First-principles data

According to rev-vdW-DF2, NH2NH adsorbed on Mo(110) precovered with 6.2 Br per nm² (1.12 nm² cell) (remark: this method missed its lab check on clean surfaces) has a formation energy (against NH3(g) and H2(g)) of 0.01 eV and a change in adsorption energy from the clean surface (positive if weaker) of 0.39 eV.

According to LAK on r2SCAN geometries, an O atom (bonded to 2 In and 1 Zn; 2.50 Å from the defect) at an O vacancy holding one H (charge +1; as H on metal; the missing O was bonded to 2 In and 2 Ga; nearest metals Ga at 1.9 Å, In at 2.2 Å, Ga at 2.6 Å, In at 2.8 Å and In at 3.5 Å) in a-InGaZnO4 obtained at a quenching rate of 270 K ps⁻¹ (remark: such values missed their lab check; a learned potential made the glass) has a quadrupole coupling C_Q of ¹⁷O of 4.09 MHz.

According to scalar-relativistic r2SCAN, an isolated pair of neutral Se and Xe atoms (lowest electronic state found, spin-unrestricted) has a net number of unpaired spins (1.4 Å apart) of 0.00, a net number of unpaired spins (1.5 Å apart) of 0.00, a net number of unpaired spins (1.6 Å apart) of 0.00, a net number of unpaired spins (1.8 Å apart) of 0.00, a net number of unpaired spins (2 Å apart) of 0.00 and a net number of unpaired spins (2.2 Å apart) of 0.00.

At the r2SCAN ΔSCF on r2SCAN+rVV10 geometries level, a Cl atom (bonded to 3 Ir of the surface) of reacted WCl6 (split into Cl5W (on Ir) and Cl (on Ir)) on bare Ir(111) (coverage 0.98 per nm²) (remark: its lab check passed, but had no case like this; other products may be lower) shows a core-level Cl 2p3/2 binding energy (from the Fermi level, calibrated to one measured line) of 198.64 eV.

According to rev-vdW-DF2, SiH adlayer on the Ru(0001) surface (lateral cell area: 1.02 nm²) has a work function (1.0 per nm²) of 5.19 eV, a mean Bader charge per adsorbate (1.0 per nm²) of 0.44 e, a work function (5.9 per nm²) of 4.61 eV, a mean Bader charge per adsorbate (5.9 per nm²) of 0.46 e, a work function (7.9 per nm²) of 4.42 eV and a mean Bader charge per adsorbate (7.9 per nm²) of 0.48 e.

According to r2SCAN+rVV10, one CO2 molecule in SiO2 (amorphous, Si:OH = 6:1, model formula Si36O75H6) (transition state with closest guest–host pair C···O at 2.59 Å, in one cell's bottleneck, bounded by a ring of 10 Si plus 10 O and centred 2.44 Å from the nearest atom of the glass without the guest) (remark: the glass is a bond-switching model) has a harmonic wavenumber of the guest with the glass held still (7th highest mode) of 150 cm-1 and a harmonic wavenumber of the guest with the glass held still (8th highest mode) of 110 cm-1.

At the HSE06-D3(BJ)//r2SCAN+rVV10 level, the reaction BH3(g) → BH2* + H* (dissociative adsorption) at the two atoms of one dimer (bare Si and bare Si) on clean Si0.25Ge0.75(001)-2×1, strained to the lattice of Si (−3.0%) (2.36 nm² cell) (remark: r2SCAN+rVV10 missed its lab check on barriers; one random arrangement of the alloy) shows an activation barrier (from the adsorbed state) of 0.08 eV, a transition-state energy (relative to the separated reactants) of -1.98 eV and a reverse barrier of 0.02 eV.

According to LAK on r2SCAN geometries, an O atom (bonded to 4 Zn; 3.37 Å from the defect) at interstitial H (charge -1; as a hydroxyl; nearest metals Zn at 2.5 Å, Zn at 2.5 Å, Zn at 2.5 Å, Zn at 2.6 Å and Zn at 3.1 Å) in amorphous InGaZnO_x (In/Ga/Zn molar ratio 1/1/4) (remark: such values missed their lab check; a learned potential made the glass; metals trap two of the electrons, and in HSE06 such forms are almost never as stable as charge +1; the sign means little, as η is near 1) has a quadrupole coupling C_Q of ¹⁷O of 2.14 MHz.

At the r2SCAN+rVV10 level, the reaction CH3O3S* + H2O → MeSO3H + OH* at a full inhibitor layer of methanesulfonic acid (bound by MeSO3H → CH3SO3* + ½ H2; 5.4 per nm²) on bare Cu(111) slab (slab cell with a surface area of 1.48 nm²) (remark: this method missed its lab check on layers' densities and losses; includes a rearrangement of the surface; other bonds change too) shows an activation barrier (from the adsorbed state) of 0.77 eV.

According to RPBE//r2SCAN+rVV10, the removal of one surface atom as PtI2(g) on I adsorbed on clean Pt(111), coverage 3.7 nm⁻² (A = 0.80 nm² per surface cell) (remark: not checked against measurements; an upper bound) has a removal energy (at the easiest site found, with any ligands taken from the surface) of 3.81 eV.

At the DD-PBE0 on r2SCAN geometries level, an extra La atom in amorphous SiO2 (charge +3, Fermi level at mid-gap, mean over cells' lowest sites) (remark: not checked against measurements; a learned potential made the glass) shows a solution energy (against a free La atom) of -5.63 eV.

According to PBEsol ΔSCF on r2SCAN+rVV10 geometries, a surface Ru atom (bonded to H, 6 Al and 4 Ru; level with the adsorbate-free surface's top heavy atom; one of 2 alike) beside intact adsorbed ZrCp(NMe2)3 on bare RuAl(110) (coverage 1.00 per nm²) (remark: its lab check passed, but had no case like this; its calibration, in a metal, may not carry over) has a core-level Ru 3d5/2 binding energy (from the Fermi level, calibrated to one measured line) of 278.56 eV.

According to ωB97M-V without VV10//ωB97X-D3(BJ), gaseous OsBr3 (name: osmium tribromide) (remark: not checked against measurements) has a mean static electronic polarizability of 16.4 Å³.

According to r2SCAN, Au substituting for Ga (Au_Ga) in gallium phosphide (total magnetic moment 1 μB for q = -1 and 0 μB for q = -2) (remark: such barriers missed their lab check, and real ones can be far lower) has a classical capture barrier from the configuration-coordinate curves (electron capture at charge -1) of 1.90 eV, a Marcus capture barrier (electron capture at charge -1) of 1.56 eV and a Marcus capture barrier (hole capture at charge -2) of 1.01 eV.

At the ωB97M-V//ωB97X-D3(BJ) level, gas-phase negative ion formation via e⁻ + SbFCl → SbF + Cl⁻ (remark: not checked against measurements) shows a thermochemical threshold energy at 0 K of -0.24 eV.

According to rev-vdW-DF2, solid Ga2(C3H7S)6 (C3H7S has SMILES CC(C)[S-]) (molecular crystal, space group P-1, 1 formula unit per primitive cell, hypothetical packing copied from the Al analogue, an ordered model of a disordered crystal) has a density of 1.409 g/cm³.

According to r2SCAN+rVV10, wz-GaN with a cation-site Sc concentration of 50% (film orientation (0001), biaxial strain 0%, one Ga24Sc24N48 SQS, switching path: uniform, via layered hexagonal) has a volume per cation site (at the transition state) of 23.30 Å³, a c/a ratio (at the transition state) of 1.390 and a computed band gap (at the transition state) of 1.8 eV.

According to PBEsol, layered hexagonal AlN doped with 4.17 cat% La, held flat (0 GPa, Al46La2N48 quasirandom supercell, single configuration) (remark: the same calculation in HSE06 missed its lab check) has a computed band gap (counting any defect levels) of 2.8 eV.

At the r2SCAN on r2SCAN+rVV10 geometries level, a Cl atom (bonded to 2 Zr of the surface) of reacted SiH2Cl2 (split into ClH2Si (on O and Zr) and Cl (on Zr)) on bare m-ZrO2(-111) surface (surface concentration Γ = 0.75 nm⁻²) (remark: other products may be lower) shows a Bader charge of Cl (ground state) of -0.73 e, a Bader charge of Cl (with the core hole, counting its charge) of 0.00 e and an adsorbate's gain of Bader electrons with the core hole (which overstates the charge transfer) of 0.23.

At the detailed balance with unit sticking on r2SCAN+rVV10//rev-vdW-DF2 level, CH2NH on tetragonal WSi2(112) with Si termination (remark: the same calculation in rev-vdW-DF2 missed its lab check on binding energies) shows a log10 of the desorption rate constant in s⁻¹ (200 °C) of -3.8, a log10 of the desorption rate constant in s⁻¹ (300 °C) of -0.1 and a log10 of the desorption rate constant in s⁻¹ (400 °C) of 2.5.

According to PBE0-D3(BJ)//ωB97X-D3(BJ), dissociative electron attachment to gas-phase MoO2H yielding Mo(O)H⁻ + O (remark: not checked against measurements; a ground state's spin is unsure) has a thermochemical threshold energy at 0 K of 5.03 eV.

According to LAK on r2SCAN geometries, a Ga atom (bonded to 5 O; to 4 O without the defect; 3.96 Å from the defect) at interstitial H (charge -1; as H on metal; nearest metals In at 1.8 Å, Zn at 1.9 Å, Zn at 1.9 Å, Zn at 2.3 Å and Ga at 3.2 Å) in amorphous In-Ga-Zn oxide (In:Ga:Zn = 2:1:1) (remark: such values missed their lab check; a learned potential made the glass; usually not the lowest form at this charge; the sign means little, as η is near 1) has a quadrupole coupling C_Q of ⁷¹Ga of -18.9 MHz.

At the DD-PBE0 on HSE06 geometries level, interstitial W in alpha-Al2O3 (R-3c) (charge +1, spin 1/2, about Ci symmetry, nucleus: Al with 6 O at 1.79 to 2.22 Å and 1 W at 2.28 Å, 2.28 Å from the atom with the most spin, mean of 2 alike) (remark: the isotropic part lacks core polarization) shows an isotropic ²⁷Al hyperfine coupling a of -25.2 MHz and an axial ²⁷Al hyperfine coupling b (A∥ = a + 2b) of 0.70 MHz.

At the RPBE//rev-vdW-DF2 level, CH3CH(CH2)NC(CH3)NCH(CH3)CH3 on Co/Si-terminated CoSi(100) (remark: the same calculation in rev-vdW-DF2 missed its lab check) shows a formation energy (against CH4(g), NH3(g) and H2(g)) of 8.33 eV.